* tetragonal Al3Os2 [I4/mmm], unsupported (110) film with a thickness of 1.1 nm, made, 5 atomic layers: r2SCAN (remark: not checked against measurements) excess energy with respect to bulk at 0 K 0.366 eV per atom, (E − E_bulk)/A at 0 K (A the nominal surface area) 2.36 J m-2